DFT results

PBE0-D3(BJ) predicts that the gas-phase reaction Sc(allyl)3 → Sc(allyl)2 + allyl has a shortest Sc-C distance to the leaving ligand in the reactant of 2.397 Å, a longest Sc-C distance to the leaving ligand in the reactant of 2.443 Å, a total Wiberg-Mayer bond order to the leaving ligand of 0.85, a Bader charge on the leaving ligand in the reactant of -0.61 e and an electronic dissociation energy to unrelaxed fragments of 345 kJ/mol.